DFT results

Q: What does HSE06 (partly with r2SCAN force constants) + T-matrix and Boltzmann transport give for the point defect N_O in tetragonal rutile stannic oxide (charge state -1, free-carrier scattering neglected, defect concentration 1 × 10²⁰ cm⁻³, directionally averaged) (remark: the same calculation in r2SCAN missed its lab check on dopants that give free carriers; the defect's scattering is probably a little low)?
A: The decrease in the lattice contribution to the thermal conductivity at 300 K is 5.3 % and the 300 K thermal resistivity rise due to defects is 1.2 m K/kW.

Q: What does DD-PBE0 on HSE06 geometries give for B on Si's site next to Ge on Si's site in α-quartz SiO2 [P3221] (charge 0, spin 1/2, about C1 symmetry, nucleus: B with 3 O at 1.37 Å, part of the defect, 2.31 Å from the atom with the most spin)?
A: The a_iso(¹¹B) is -0.17 MHz, the dipolar hyperfine coupling T of ¹¹B (A∥ = a_iso + 2T) is 1.57 MHz, the C_Q(¹¹B) is 3.52 MHz and the spin-up minus spin-down electron count in the atom's Voronoi cell is -0.003 electrons.

Q: What does optB88-vdW//rev-vdW-DF2 give for the reaction Ru(Me-amd)2(CO)* → Ru(Me-amd)(CO)* + Me-amd* on Ru/Si-terminated CsCl-type RuSi(110) (Me-amd: N,N'-dimethylacetamidinate) (remark: the same calculation in rev-vdW-DF2 missed its lab check)?
A: The energy barrier for the surface reaction from the adsorbed initial state is 0.55 eV.

Q: What does rev-vdW-DF2//r2SCAN+rVV10 give for the reaction MoO2Cl2 → MoOCl2* + O* at a full inhibitor layer of aniline (bound by aniline → C6H6N* + ½ H2; 2.0 per nm²), less one molecule per cell, on Co(0001) (clean surface) (1.47 nm² of surface per supercell) (remark: not checked against measurements; the inhibitors move aside, over an unknown barrier)?
A: The ΔE, separated reactants → adsorbed products is -1.95 eV.

Q: What does transition-state theory on rev-vdW-DF2//r2SCAN+rVV10 give for the reaction N-H* + Hf(NMe2)4 → N-Hf(NMe2)3* + HNMe2 (Hf(NMe2)4 = tetrakis(dimethylamido)hafnium) at a full inhibitor layer of butyltrihydroxysilane (bound by Si(nBu)(OH)3 + NH2* → SiC4H11O3* + NH3; 3.4 per nm²) on amorphous Si3N4, surface groups: 4.3 NH2/nm² + 4.3 NH/nm² (supercell area 1.16 nm², p_gas = 10 Pa) (remark: not checked against measurements; from a constrained structure, not a true saddle; its edge-sharing tetrahedra may be unusually reactive; one patch of a glass that a learned potential made; the slab has a lower form; with estimated vibrations)?
A: The log10 k_fwd (k_fwd in s⁻¹, adsorbed reactant) at 250 °C is -60.1.

Q: What does PBEsol on r2SCAN+rVV10 geometries give for a free-standing (010) film of 6 cation layers cut from polar orthorhombic (Pca21) HfO2 (polar axis c, 2×1 cell, bare) (remark: not checked against measurements)?
A: The E_surf (mean of both faces) is 1.77 J/m2, the relative energy with the bulk monoclinic (P21/c) phase set to zero is 544.6 meV per cation, the E(parent bulk) − E(monoclinic P21/c bulk) is 60.0 meV per cation and the magnitude of the vacuum-level offset between the two faces is 0.03 eV.

Q: What does rev-vdW-DF2 give for the cross-layer V_S–Cl_S complex in freestanding single-layer 2H-WS2 (remark: such values missed their lab check)?
A: The (+1/0) defect level above the top of the valence band is 0.71 eV, the (+1/0) defect level below the bottom of the conduction band is 1.15 eV, the position of the +1/0 defect transition level relative to E_vac is -5.21 eV, the (0/-1) defect level above the top of the valence band is 1.72 eV, the (0/-1) defect level below the bottom of the conduction band is 0.14 eV and the position of the 0/-1 defect transition level relative to E_vac is -4.21 eV.

Task: estimate the r2SCAN+rVV10 result for an adsorbed tungsten cluster of 4 atoms on clean TiN(100) (minimum-energy configuration found, non-reacted with the surface) (remark: this method missed its lab check).
Answer: energy gain per atom on clustering of isolated adatoms (positive if clustering is favorable) 2.42 eV, energy required to detach a single atom from the cluster onto the bare surface as an isolated adatom 4.31 eV, energy per metal atom referenced to the bulk phase of the metal 2.66 eV, E_b = (E_slab + n E_atom − E_cluster/slab)/n 5.69 eV and energy to split into supported clusters of 2 and 2 atoms 4.19 eV

Task: estimate the CCSD(T)//ωB97X-D3(BJ) result for the gas-phase dissociation GaMe(O2CH) → Ga(O2CH) + CH3 (remark: not checked against measurements).
Answer: bond dissociation energy (BDE) at 0 K 1.03 eV

Q: What does PBE0-D3(BJ) give for the gas-phase reaction Al(N(CH3)2)(C2H5)2 → Al(N(CH3)2)(C2H5)(CH2) + CH3 (remark: not checked against measurements)?
A: The reaction enthalpy at 298 K is 336.0 kJ/mol and the ΔS_rxn (298 K, 1 bar) is 162 J/(mol K).

Q: What does RPBE ΔSCF on r2SCAN+rVV10 geometries give for an O atom (bonded to S, and to Al and Ni of the surface) of intact adsorbed SO2 on NiAl(110) (clean surface) (adsorbate coverage of 1.08 per nm²) (remark: not checked against measurements)?
A: The O 1s CLS vs. S-bonded O in gas-phase SO2 (WF of the adsorbate-free surface added) is -4.22 eV.

Q: What does DFT (r2SCAN) give for an In atom (neighbours O at 2.08, 2.13, 2.13, 2.15 and 2.35 Å; nearest metal In at 3.19 Å; 2.75 Å from the defect) at an O vacancy (charge +2; the missing O was bonded to 2 In and 2 Zn; nearest metals In at 2.0 Å, Zn at 2.4 Å, In at 2.7 Å, Zn at 2.8 Å and In at 3.4 Å) in a-InGaZnO (In:Ga:Zn = 4:1:1) (remark: not checked against measurements; a learned potential made the glass; includes a lasting rearrangement of the glass; without the cell's charged background, about 0.2 eV higher per unit of positive charge; with the core hole its sign may differ)?
A: The initial-state ΔBE(In 1s) vs. the In mean in the defect-free film is 0.64 eV and the In 1s binding energy shift without final-state effects, relative to the same atom in the absence of the defect is 0.78 eV.